First-principles data

crystal  case  theory  remark  N(film)–Ti(electrode) contacts per unit interface area [per nm²]  minimum distance between N in the film and Ti in the electrode [angstrom]  mean contact distance between the film's nitrogen and the electrode's titanium atoms [angstrom]  Al(film)–Ti(electrode) contacts per unit interface area [per nm²]  minimum distance between Al in the film and Ti in the electrode [angstrom]  mean contact distance between the film's aluminum and the electrode's titanium atoms [angstrom]
a shorted capacitor of wurtzite Al0.67Sc0.33N (0001) on Mo(110) and under Ti-ended TiN(111)  8 cation planes thick, ordered alloy with zigzag chains of the rarer cation, bcc Mo and rock-salt TiN strained to fit the film, abrupt single-domain model, polarized away from the top interface, at the interface that the polarization points away from  r2SCAN+rVV10  not checked against measurements; the top electrode is strained by up to 5.6%  25.3  2.22  2.30  14.5  2.63  2.87